Computed values

Crystal, System, Method, Calculated widest gap near the Fermi level [eV], Calculated gap between filled and empty levels [eV]
GaSF, free-standing 2D crystal, HISS, 5.380, 5.380